{"formula": "SnSe4", "sg": "I-42d, No. 122", "xc": "r2SCAN+rVV10", "bulk modulus [GPa]": 17}